First-principles data

Formula, Case, Method, Remark, "Infrared intensity lost (per cell, as that of one line of the same height) [km/mol]"
α-cristobalite SiO2(101) with 4.9 single silanols per nm², "loss peak (mostly the O-H stretch of weakly hydrogen-bonded OH bonded to Si; the higher in wavenumber of 2 such) in the infrared difference spectrum (after less before, reacting groups only, field normal to the surface, 20 cm-1 line width) of the step Ru(chd)(CO)3 → Ru(chd)(CO)2* + CO (chd = 1,3-cyclohexadiene), 1.6 nm² cell", r2SCAN+rVV10, not checked against measurements; the product may have lower forms, 4.2